When zincblende LiBr is calculated with the RPA on a second structure type (on r2SCAN's orbitals), the relative energy of the rock-salt form by the RPA is -3 meV per atom.